First-principles data

At the r2SCAN ΔSCF on r2SCAN+rVV10 geometries level, a C atom (bonded to H and 2 C, and to Ir of the surface; C-C 1.50 to 1.52 Å, C-surface Ir 2.10 Å; one of 2 alike) of intact adsorbed RuCp2 on clean Ir(111) (surface coverage 0.98 nm⁻²) (remark: its lab check passed, but had no case like this; partly dissociated, with a bond stretched by over 18%; at best metastable, as a reacted form is lower) shows a C 1s BE (vs. EF, one-point calibration to experiment) of 283.56 eV. At the PBEsol ΔSCF on r2SCAN+rVV10 geometries level, a C atom (bonded to 3 H and Al; one of 2 alike) of intact adsorbed AlHMe2 on amorphous SiO2 with 4.1 OH per nm² (coverage 0.69 per nm²) (remark: its lab check passed, but had no case like this; one small patch, and a learned potential made the glass; the surface is metastable, as it has a lower form; at best metastable, as a reacted form is lower) shows a C 1s core-electron binding energy (CEBE) from the adsorbate-free substrate's vacuum level on a scale anchored to one measured line of 288.44 eV.